Calculated properties

Crystal & Symmetry & Case & Functional & Remark & Result \\
\hline
pseudomorphic Ir on clean TiC(100) & - & - & r2SCAN+rVV10 & this method missed its lab check on wetting & ΔE per atom for adding monolayer 1 from unstrained bulk metal (< 0 for wetting) 1.03 eV; ΔE per atom for adding monolayer 2 from unstrained bulk metal 0.35 eV; ΔE per atom for adding monolayer 3 from unstrained bulk metal 0.48 eV; first-monolayer wetting energy per unit area relative to the bulk metal (negative = wetting) 1.77 J/m²; −E$_{ads}$ per atom for the first monolayer, relative to free atoms (positive = bound) 6.55 eV \\
alpha-quartz SiO2 & P3221 & H on O's site, with the pure elements as reservoirs & r2SCAN with HSE06 band edges & not checked against measurements & formation energy with the Fermi level at midgap 6.01 eV; q minimizing the formation energy E$_{f}$(q) at E$_{F}$ = E$_{g}$/2 above the VBM 1 e \\
the reaction CCHCH2CCCH2CH2CO* → CCHCHCCCH2CH2CO* + H* on Ir(211) & - & - & optB88-vdW//rev-vdW-DF2 & not checked against measurements & reaction energy at infinite separation of the adsorbed species -0.58 eV \\
the gas-phase protolysis HfCl4 + H2O2 → Hf(OOH)Cl3 + HCl & - & - & ωB97X-D3(BJ) & - & molar activation entropy from infinitely separated reactants along the singlet reaction path at 1 bar and 298 K -160.0 J/(mol K); zero-point energy correction to the activation enthalpy from separated reactants (singlet pathway) -6.0 kJ mol⁻¹ \\
clean (001) surface of germanium with 2×1 periodicity & - & reaction SiH2Cl2(g) → SiHCl2* + H* (dissociative adsorption; SiHCl2 goes to the Sn atom and H to the Ge atom) at neighbouring atoms of two dimers in one row (bare Ge and bare Sn), surface cell area 2.56 nm² & r2SCAN+rVV10 & - & zero-point vibrational energy (ZPVE) correction to the barrier height, measured from the adsorbed state -0.05 eV; zero-point energy correction to the transition-state energy relative to the separated reactants -0.05 eV; zero-point correction to E$_{ads}$ before reaction 0.00 eV; difference in zero-point energy between the product and the separated reactants (product minus reactants) -0.01 eV \\
Si(100)-(2×1) surface with every surface dimer terminated by one H per atom & - & etch step Cl2(g) → Cl (on its neighbour Si) + Cl (on the site's own Si), with the surface's Si-Si (the named bond) parted (the first reaction of Cl2 near the Si-Si dimer bond of (*Si)2(*SiH)SiH), surface unit cell of 1.18 nm² & HSE06-D3(BJ)//r2SCAN+rVV10 & not checked against measurements & reactant adsorption energy before reaction (negative means binding) -0.23 eV; reaction energy relative to the separated reactants -3.49 eV \\
B2 nickel monoaluminide & #221 & Re atom occupying an Al lattice site (ReAl) & RPBE & not checked against measurements & Ω$_{rel}$ 3.0 Å³; solute local moment 0.6 μ_B; defect-induced change in total magnetic moment 1.2 μ_B; slope of the defect formation energy versus biaxial strain in the (001) plane (tensile positive) -19 meV/%; ∂E$_{form}$/∂ε for [100] uniaxial loading with free lateral relaxation, tensile strain positive -6 meV/% \\
gaseous MoCl3(NMe2)⁻ & - & anion of: trichloro(dimethylamido)molybdenum & ωB97M-V//ωB97X-D3(BJ) & - & GS spin multiplicity 4 \\
oxidative addition MoCl$_{4}$(g) + NH$_{3}$(g) → MoH(NH$_{2}$)Cl$_{4}$(g) & - & - & r2SCAN-D4//ωB97X-D3(BJ) & the same calculation in ωB97M-V missed its lab check on activation energies & ΔH‡ (298 K, singlet path, vs. separated reactants) 139.0 kJ mol⁻¹ \\
gas-phase reaction ZnBr2 → ZnBr + Br & - & - & PBE0-D3(BJ) & - & Zn-L bond length in the reactant (L = leaving ligand, bound through Br) 2.203 angstrom; total Wiberg-Mayer bond order to the leaving ligand 0.55; relaxed stretching force constant of the bond being broken 229 N/m; net Bader charge on the leaving group in the reactant -0.49 e; electronic dissociation energy to unrelaxed fragments 386 kJ mol⁻¹ \\
reaction 2 MoO2Cl2(g) + SiH(CH3)3(g) → Mo(s) + MoOCl2(g) + SiCl2(g) + 3 CO(g) + 5 H2(g) & - & - & optB88-vdW//rev-vdW-DF2 & this method missed its lab check, putting depositions too far uphill & ΔE$_{elec}$ of reaction 9.42 eV; reaction free energy ΔG(T = 200 °C, p$_{i}$ = 1 bar for each gas) 3.88 eV; reaction free energy ΔG(T = 300 °C, p$_{i}$ = 1 bar for each gas) 2.93 eV; reaction free energy ΔG(T = 400 °C, p$_{i}$ = 1 bar for each gas) 1.98 eV \\
amorphous SiO2 on rutile SnO2(101) & - & Sn atom (bonded to 6 O at 2.05 to 2.08 Å; 6.5 Å into the rutile SnO2 from the interface) in a stack & r2SCAN ΔSCF on HSE06 geometries & atoms' shifts narrowly missed their lab check; one small model of the interface & core-level Sn 3d binding-energy shift (relative to the mean line inside the rutile SnO2) 0.00 eV \\
reaction Ru(C$_{6}$H$_{6}$)$_{2}$(g) + e⁻ → Ru(C$_{6}$H$_{6}$)(g) + C$_{6}$H$_{6}$⁺(g) + 2e⁻ & - & - & B2GP-PLYP-D3(BJ)//ωB97X-D3(BJ) & not checked against measurements & thermochemical threshold at 0 K 11.54 eV \\
MeCHO adsorbed on 4H-SiC(0001), with one OH on each top Si atom & - & molecular adsorbate, areal density 1.02 nm⁻² & HSE06-D3//r2SCAN+rVV10 & not checked against measurements; an idealized termination & binding energy to the surface (negative if bound) -0.35 eV \\
transition state of the gas-phase reaction Al(CH3CH(CH3)O)(CH3)2 + Si(NH2)4 → Al(NHSi(NH2)3)(CH3CH(CH3)O)(CH3) + CH4 & - & singlet path; second reactant: a molecular model of an amino group; surface modeled: silicon nitride & ωB97X-D3(BJ) & - & unsigned imaginary frequency ν$_{i}$ 1528 1/cm; r_Al–H (extra reactant–reactant bond) 1.77 angstrom; MBO of the extra Al–H bond between the two reactants 0.21; Hirshfeld charge of the first reactant fragment 0.00 e \\
gas-phase reaction CH3C(O)OH + SiH(NH2)3 → H2 + Si(NH2)3(OC(O)(CH3)) & - & second reactant: a molecular model of a hydride on nitride; surface modeled: silicon nitride & ωB97X-D3(BJ) & - & R_H–O (reacting bond in reactant 1) 0.97 angstrom; MBO(H–O) for the reacting bond in the first reactant 0.95; length of the reacting Si–H bond in the second reactant 1.49 angstrom; Mayer bond order of the reacting Si-H bond in the second reactant 0.95; Hirshfeld charge of the silicon atom in the second reactant 0.42 e \\
gas-phase DEA reaction IrO$_{2}$I$_{2}$ + e⁻ → IrO$_{2}$I⁻ + I & - & - & ωB97M-V//ωB97X-D3(BJ) & not checked against measurements & thermochemical threshold at 0 K -2.28 eV \\
adsorbate-free W(100) & - & one impact of a neutral 15 eV He atom, incident along the normal, on a line that passes 0.35 Å from W 1.5 Å below the top and 1.87 Å from W 3.1 Å below the top, slab at 0 K, depths below the host's highest atom, negative above it & r2SCAN molecular dynamics & one trajectory, not a mean & net potential-energy increase ΔE$_{p}$ after 0.5 fs 0.11 eV; net potential-energy increase ΔE$_{p}$ after 2.9 fs 0.36 eV; net potential-energy increase ΔE$_{p}$ after 5.4 fs 0.98 eV; net potential-energy increase ΔE$_{p}$ after 7.9 fs 2.22 eV; net potential-energy increase ΔE$_{p}$ after 10.6 fs 3.89 eV; net potential-energy increase ΔE$_{p}$ after 14.2 fs 13.19 eV \\
cuprous oxide (Cu$_{2}$O) & #224 & N atom occupying an O lattice site (NO), Δμ$_{i}$ = 0 for all elements, relative to the elemental phases & rev-vdW-DF2 with HSE06 band edges & not checked against measurements & formation energy with the Fermi level at midgap 2.61 eV; q minimizing the formation energy E$_{f}$(q) at E$_{F}$ = E$_{g}$/2 above the VBM -1 e \\
amorphous Al$_{2}$O$_{3}$ surface with F at an areal density of 7.2 atoms/nm² & - & C atom (bonded to H, 2 C and Co; one of 5 alike) of intact adsorbed CoCp(CO)2, at a coverage of 0.90/nm² & PBEsol ΔSCF on r2SCAN+rVV10 geometries & its lab check passed, but had no case like this; one small patch, and a learned potential made the glass; the surface is metastable, as it has a lower form; a bond of the surface opens & C 1s BE (vs. E$_{vac}$ of the adsorbate-free surface, one-point calibration to experiment) 291.17 eV \\
beta-silicon nitride & - & N monovacancy (VN), global-minimum configuration found for each charge state & DFT-HSE06 & the supercell may bias an open shell's anisotropy; its two charges lie on unlike sites or axes; a charge isn't stable at this strain; not checked against measurements & (0/-1) charge transition level above the VBM at -2% biaxial strain in the (001) plane 2.598 eV \\
NbIr & #51 & - & RPBE & not checked against measurements; the lattice has imaginary phonons at 295 K in one or more functionals & ballistic conductance per unit area across the (111) plane 0.984 ×10¹⁵ S/m²; orientation-averaged ballistic conductance per unit area 0.889 ×10¹⁵ S/m² \\
InGaZnO$_{4}$ (amorphous, low density, 4.75 g/cm³) & - & In atom (bonded to 5 O; 3.77 Å from the defect) at an O vacancy (charge +2; the missing O was bonded to 1 In, 1 Ga and 1 Zn; nearest metals In at 2.4 Å, Zn at 2.5 Å, Ga at 3.0 Å, Ga at 3.4 Å and Zn at 3.8 Å) & HSE06 on r2SCAN geometries & such values missed their lab check, which had only other elements; a learned potential made the glass; includes a lasting rearrangement of the glass & ¹¹⁵In NMR quadrupolar coupling parameter C_Q 354 MHz \\
gas-phase dissociative electron attachment e⁻ + PCl2(NHtBu) → PCl(NHtBu)⁻ + Cl & - & - & r2SCAN-D4//ωB97X-D3(BJ) & not checked against measurements & thermochemical threshold at 0 K 2.30 eV \\
clean monoclinic HfO$_{2}$(-111) surface & - & C atom (bonded to 3 H and N; C-N 1.48 Å) of intact adsorbed SiMe3(NMe2), at a coverage of 0.76/nm² & r2SCAN ΔSCF on r2SCAN+rVV10 geometries & not checked against measurements & C 1s core-level shift (CLS) from the C site with 3 H and one N as nearest neighbors in an isolated DMATMS molecule -0.13 eV; C 1s core-electron binding-energy shift excluding final-state relaxation, relative to C coordinated by 3 H and N in gas-phase SiMe₃(NMe₂) 1.16 eV; electronic relaxation component of the C 1s core-electron binding energy (CEBE) shift from C coordinated by 3 H and one N in gas-phase N,N-dimethyltrimethylsilylamine -1.29 eV \\
wurtzite GaN & P63mc & Ge on N's site, net spin 1 μB at charge 0 and 0 μB at charge -1 & r2SCAN + one-dimensional multiphonon theory with HSE06 coupling & from an extrapolated curve; other routes probably dominate; such values missed their lab check badly, and real capture can be far faster & hole-capture cross section of the -1 charge state at room temperature, direct multiphonon process 2e-17 cm² \\
amorphous Ga-Zn oxide (Ga:Zn = 1:2) & - & Zn atom (bonded to 4 O; 3.90 Å from the defect) at an O vacancy (charge 0; the missing O was bonded to 1 Ga and 2 Zn; nearest metals Zn at 1.4 Å, Ga at 1.5 Å, Zn at 2.2 Å, Ga at 3.2 Å and Ga at 3.5 Å) & DFT-r2SCAN & such values missed their lab check; a learned potential made the glass & ⁶⁷Zn NQCC (C_Q) 30.3 MHz; EFG asymmetry parameter η 0.52 \\
gas-phase reaction ScMe3 → ScMe2 + Me & - & - & CCSD(T)//PBE0-D3(BJ) & not checked against measurements & bond dissociation enthalpy, ΔH_298 293.5 kJ mol⁻¹ \\
Pt(111)/amorphous Al$_{2}$O$_{3}$/Pt(111) stack & - & Al atom (bonded to 6 O at 1.86 to 2.12 Å; 3.4 Å into the amorphous Al2O3 from the electrode's outer plane) in a stack & r2SCAN ΔSCF & atoms' shifts narrowly missed their lab check; one small model of the interface; the shift's zero is unsure by a few tenths of an eV; the frozen core made Al's shifts 12% off in test molecules & Al 2p core-electron binding energy shift (ΔCEBE), zeroed at the mean for amorphous Al$_{2}$O$_{3}$ lying 3 to 5.5 Å from the metal 0.34 eV \\
non-crystalline Ga$_{2}$O$_{3}$ & - & O atom (neighbours Ga at 1.89 Å (which has 4 O), Ga at 1.95 Å (4 O), Ga at 1.99 Å (5 O); H at 1.54 Å; 1.54 Å from the defect) with the most spin in its sphere at interstitial H (charge 0; as H on metal; nearest metals Ga at 1.8 Å, Ga at 1.9 Å, Ga at 2.4 Å, Ga at 2.9 Å and Ga at 3.0 Å) & HSE06 on r2SCAN geometries & a learned potential made the glass; the structure isn't a minimum in HSE06; this form is never the stable one in HSE06 & atomic s spin population ρ$_{s}$ in the PAW sphere 0.019 electrons; α minus β p-electron population in the atom's PAW sphere 0.207 electrons \\
adlayer of Cp on N/Ti-terminated TiN(100) & - & 1.07 nm² surface supercell & RPBE//rev-vdW-DF2 & not checked against measurements & E$_{f}$ per adsorbate at 0.9 nm⁻² (average, referenced to CH$_{4}$(g) and H$_{2}$(g)) 6.36 eV; E$_{f}$ per adsorbate at 1.9 nm⁻² (average, referenced to CH$_{4}$(g) and H$_{2}$(g)) 6.41 eV; E$_{f}$ per adsorbate at 2.8 nm⁻² (average, referenced to CH$_{4}$(g) and H$_{2}$(g)) 6.46 eV; E$_{f}$ per adsorbate at 3.7 nm⁻² (average, referenced to CH$_{4}$(g) and H$_{2}$(g)) 6.96 eV \\
Ce-doped antipolar orthorhombic Pbca Hf$_{0.5}$Zr$_{0.5}$O$_{2}$ with 6.25% of the cation sites occupied by Ce & - & ε$_{xx}$ = ε$_{yy}$ = -3% referred to the polar phase's (111) plane, this phase's own lowest-energy orientation, one SQS realization, Hf$_{15}$Zr$_{15}$Ce$_{2}$O$_{64}$ & r2SCAN+rVV10 & not checked against measurements & pseudocubic lattice parameter, shortest axis 4.997 angstrom; middle pseudocubic lattice parameter 5.036 angstrom; longest edge of the pseudocubic cell 5.198 angstrom \\